DFT results

formula, symmetry, method, volume [Å³ per atom]
CsMgN3O6, R3, r2SCAN, 13.6